First-principles data

compound	system	method	remark	activation energy from the adsorbed reactant [eV]	transition-state energy relative to the gas-phase reactant [eV]
reaction Ru(chd)(CO)3* → Ru(cyclo[CH2CHCHCHCHCH])(CO)3* + H* on Ru(10-15)	chd: 1,3-cyclohexadiene	RPBE//rev-vdW-DF2	the barrier may be far too high, as the path may not begin at the reactant's lowest pose; it probably has a faster way to split	1.16	-0.19
the reaction Mo((CH3)3CN)2(N(CH3)2)2* → Mo((CH3)3CN)2(CH3NCH2)(N(CH3)2)* + H* on Mo(110)	-	r2SCAN+rVV10//rev-vdW-DF2	the same calculation in rev-vdW-DF2 missed its lab check	0.45	-4.83